At the r2SCAN level, RbGa₃P₆O₂₀ in C222₁, orthorhombic shows a mean Bader charge (Rb) of 0.92 e, a mean Bader charge (Ga) of 2.15 e, a mean Bader charge (P) of 3.89 e and a mean Bader charge (O) of -1.54 e.
According to r2SCAN, Nb5Al3B in P63/mcm has a mean Bader charge (Nb) of 0.52 e, a mean Bader charge (Al) of -0.38 e and a mean Bader charge (B) of -1.44 e.
According to r2SCAN, CrFeAs in F-43m has a mean Bader charge (Cr) of 0.83 e, a mean Bader charge (Fe) of 0.00 e and a mean Bader charge (As) of -0.83 e.
At the r2SCAN level, La2CoRu in P21/m shows a mean Bader charge (La) of 1.17 e, a mean Bader charge (Co) of -0.83 e and a mean Bader charge (Ru) of -1.50 e.
At the r2SCAN+U level, Li₄CrRhO₆ in P1, triclinic shows a mean Bader charge (Li) of 0.90 e, a mean Bader charge (Cr) of 2.03 e, a mean Bader charge (Rh) of 1.59 e and a mean Bader charge (O) of -1.21 e.
At the r2SCAN level, Au4ZnAl2 in Pbam shows a mean Bader charge (Au) of -1.11 e, a mean Bader charge (Zn) of 0.63 e and a mean Bader charge (Al) of 1.90 e.
According to r2SCAN, YSc₈ in I4/mmm, tetragonal has a mean Bader charge (Y) of 0.52 e.
At the r2SCAN level, ZnBeSe₂ in Pmn2₁, orthorhombic shows a mean Bader charge (Zn) of 0.83 e, a mean Bader charge (Be) of 1.64 e and a mean Bader charge (Se) of -1.23 e.